First-principles data

Q: What does DFT (LDA) give for MoCo$_{2}$NiAl$_{2}$ (I4mm) (remark: doubtful: it includes the strain energy of another functional's geometry)?
A: The ΔE$_{mix}$ vs. P4/mmm MoNi$_{3}$Al$_{2}$ and P4/mmm MoCo$_{3}$Al$_{2}$ is 12.97 meV/atom.